{"formula": "ordered BiSbS0.5Te0.5Se2", "sg": "Cm", "xc": "rVV10", "remark": "doubtful: it includes the strain energy of another functional's geometry", "mixing energy relative to Bi2Sb2STe5 and Bi2Sb2SSe5 in the C2/m structure [meV per atom]": 1.646}
{"formula": "ordered BiSbS0.5TeSe1.5", "sg": "Cm", "xc": "DFT (LDA)", "remark": "doubtful: it includes the strain energy of another functional's geometry", "mixing energy relative to Bi2Sb2STe5 and Bi2Sb2SSe5 in the C2/m structure [meV per atom]": -10.61}